DFT results

1. amorphous Si3N4 with 4.3 NH2 and 4.3 NH per nm², carrying the product of Ru(PhEt)(Et-chd) → Ru(PhEt)* + Et-chd, reaction Ru(PhEt)* + H2 → Ru(PhEt)(H2) (which leaves the surface, with the co-reactant's H-H bond parted), 1.16 nm² surface unit cell: r²SCAN+rVV10 (remark: its edge-sharing tetrahedra may be unusually reactive; one patch of a glass that a learned potential made; the precursor's own reaction is doubtful; the reference surface relaxed to a lower form; the slab has a lower form; the surface rearranged as it relaxed) Ru–H bond length of the newly formed bond in the product 1.55 Å
2. a-TiO<sub>2</sub> (4.1 OH nm⁻²) holding the O-Ru(C<sub>5</sub>H<sub>5</sub>)(CO)<sub>2</sub>* left by the reaction of dicarbonyl(cyclopentadienyl)ethylruthenium with O-H*, which releases C<sub>2</sub>H<sub>6</sub>, reaction Ru(C5H5)(CO)2* + H2 → RuH(CO)2* + CpH, 1.46 nm² surface unit cell: r²SCAN+rVV10 (remark: one patch of a glass that a learned potential made) Ru–H bond length of the newly formed bond in the product 1.64 Å
3. AlN(0001), with NH2 on three in four of the top Al atoms and NH3 on the rest, carrying the product of Ru(chd)(CO)3 → Ru(chd)(CO)2* + CO, reaction Ru(chd)(CO)2* + H2 → Ru(chd)(CO)(H2)* + CO (with further changes of bonds), 1.00 nm² surface unit cell: r²SCAN+rVV10 (remark: the polar slab has an unscreened field; the reference surface relaxed to a lower form; the surface rearranged as it relaxed) Ru–H bond length of the newly formed bond in the product 1.63 Å
4. TiN(111), with a full layer of O in the places of the next N, and H on one O in three, carrying the product of O-H* + Ru(dmbd)(CO)3 → O-Ru(CO)3(dmbd·H)*, reaction Ru(CO)3(dmbd·H)* + H2 → RuH(CO)3* + dmbd·H2, 0.93 nm² cell: r²SCAN+rVV10 (remark: the reference surface relaxed to a lower form) Ru–H bond length of the newly formed bond in the product 1.67 Å
5. Cu2O(100) with 5.6 bridging OH per nm² (a model of copper's native oxide), carrying the product of O-H* + Ru(dmpd)2 → O-Ru(dmpd)* + Hdmpd, reaction Ru(dmpd)* + H2 → RuH* + Hdmpd, 1.43 nm² cell: r²SCAN+rVV10 (remark: the precursor's own reaction is doubtful; the reference surface relaxed to a lower form) Ru–H bond length of the newly formed bond in the product 1.59 Å
6. amorphous Ta2O5 with 4.7 OH per nm², carrying the product of O-H* + RuCpEt(CO)2 → O-Ru(C5H5)(CO)2* + C2H6, reaction Ru(C5H5)(CO)2* + H2 → RuH(CO)2* + CpH, 1.27 nm² cell: r²SCAN+rVV10 (remark: one patch of a glass that a learned potential made; the slab has a lower form) Ru–H bond length of the newly formed bond in the product 1.55 Å
7. a-HfO<sub>2</sub> with 6.7 OH groups per nm² after chemisorption of Ru(PhEt)(Et-chd) at a surface O-H site to form O-Ru(PhEt)(Et-chd·H)*, reaction Ru(PhEt)(Et-chd·H)* + H2 → Ru(Et-chd·H)(H2)* + PhEt (with further changes of bonds), 1.19 nm² surface unit cell: r²SCAN+rVV10 (remark: one patch of a glass that a learned potential made; other bonds change too; the precursor's own reaction is doubtful) Ru–H bond length of the newly formed bond in the product 1.75 Å